Computed values

formula & space group & method & lowest zone-center optical phonon frequency (negative if imaginary) [cm⁻¹] \\
\hline
Nb4GaC2 & R-3m & DFT (PBEsol) & 73.22 \\
Nb4Mn4Ni4Zn3Ga & P-43m, #215 & MACE-MPA-0 (machine-learned potential) & 63.69 \\